{"formula": "interstitial Sb in amorphous Ta50N32O18", "case": "seeded in the largest open-volume sites and relaxed, site-averaged", "xc": "r2SCAN meta-GGA", "remark": "a learned potential made the glass", "Bader partial charge of antimony at rest, not at the saddle point [e]": -0.64, "Bader atomic volume of Sb in the relaxed resting position [Å^3]": 27.9, "m_Sb at the local minimum [μ_B]": 0, "first-neighbour distance of the Sb atom at its local energy minimum [Å]": 2.69}
{"formula": "NiAl", "sg": "Pm-3m", "case": "Sb on Al's site", "xc": "r2SCAN meta-GGA", "partial charge on antimony from Bader analysis [e]": -0.20, "Sb site moment, m(Sb) [μ_B]": 0, "closest Sb-Ni contact [Å]": 2.54, "closest Sb-Al contact [Å]": 2.93}
{"formula": "zinc-blende GaSb", "sg": "F-43m", "case": "Ga on Sb's site next to interstitial H, charge -1, atom: Sb with 4 Ga at 2.64 to 2.68 Å, 4.0 Å from the defect", "xc": "r2SCAN meta-GGA", "ground-state q_Bader(Sb) [e]": -0.33, "defect-induced change in the Bader charge on antimony [e]": -0.02}
{"formula": "Fe", "sg": "Im-3m", "case": "(100) cleavage through a layer of substitutional Sb on Fe sites, antimony sheet concentration 3.22/nm², equivalent to 1 in every 4 primitive planar cells, neutral supercell, to be split at an interlayer distance of 1.39 Å, Sb in the still intact crystal", "xc": "GGA-PBEsol", "partial charge on antimony from Bader analysis [e]": 0.01, "closest Sb-Fe contact [Å]": 2.527, "Sb site moment, m(Sb) [μ_B]": 0.09, "dilation normal to the plane of the sheet [Å]": 0.22}
{"formula": "TaC", "sg": "Fm-3m", "case": "substitutional antimony impurity at the tantalum site", "xc": "r2SCAN meta-GGA", "partial charge on antimony from Bader analysis [e]": 1.81, "Sb site moment, m(Sb) [μ_B]": 0, "Ω_rel [Å^3]": 5.5, "closest Sb-C contact [Å]": 2.24}
{"formula": "interstitial Sb in amorphous Ru50Zr50", "case": "seeded in the largest open-volume sites and relaxed, site-averaged", "xc": "r2SCAN meta-GGA", "remark": "a learned potential made the glass", "Bader charge of Sb at the saddle point of the lowest-barrier hop [e]": -0.99, "volume assigned to antimony by Bader partitioning at the transition state of the lowest-activation-energy hop [Å^3]": 26.3, "magnetic moment of Sb at the saddle point of the lowest-barrier hop [μ_B]": 0, "Sb nearest-neighbor distance in the transition state of the easiest hop [Å]": 2.65}